crystal	symmetry	system	theory	calculated smallest direct gap [eV]
Cs2CaZn2S4	C2/m	in the unit cell of Cs2CaCd2S4	evGW0@PBEsol	3.817